Simulation summary

clean α-Al2O3(0001), reacted SnCl4 (split into Cl3Sn (on Al and O) and Cl (on Al)), surface coverage 0.73 nm⁻²; r2SCAN on r2SCAN+rVV10 geometries (remark: other products may be lower); change in vacuum level on adsorption (after minus before) 0.35 eV
hydrogen-passivated Si(111) surface with one H per outermost Si atom, reacted CF2 (turned into CHF2 (with H from the slab, on Si)), surface coverage 0.87 nm⁻²; r2SCAN on r2SCAN+rVV10 geometries (remark: other products may be lower); change in vacuum level on adsorption (after minus before) 0.20 eV
clean amorphous InGaZnO4 surface, reacted AlMe2Cl (split into CH3AlCl (on O) and CH3 (on O)), surface coverage 0.86 nm⁻²; r2SCAN on r2SCAN+rVV10 geometries (remark: one small patch, and a learned potential made the glass; other products may be lower); change in vacuum level on adsorption (after minus before) -0.79 eV
hydroxylated monoclinic HfO2(-111), with 2.3 terminal OH and 2.3 bridging OH per nm², intact adsorbed WF6, coverage 0.76 per nm²; r2SCAN on r2SCAN+rVV10 geometries; change in vacuum level on adsorption (after minus before) 0.56 eV